Calculated properties

r²SCAN gives Co3Pt (space group Cmmm) a platinum site moment of 0.35 μ_B.

r²SCAN gives PtSc6O12 (space group R-3) a compression modulus of 170 GPa.

r2SCAN+rVV10 predicts that Cs$_{2}$PuS$_{4}$Y (space group #10) has an onset of opposite-spin states below the top of the valence band of 1.65 eV and an E$_{CBM}$(opposite spin) − E$_{CBM}$ of 0.41 eV.

r²SCAN gives Ba$_{2}$S$_{6}$ScTi (space group #166) a bare conduction-electron plasma energy E$_{p}$ of 1.87 eV, an unscreened plasma energy (minimum over polarisation directions) of 1.45 eV, a lowest plasmon energy of 0.94 eV, a transparency bandwidth above the plasmon resonance of 0.00 eV, a solar absorptance at zero transmittance of 71 % and a luminous transmittance of a 10 nm thick film of 59 %.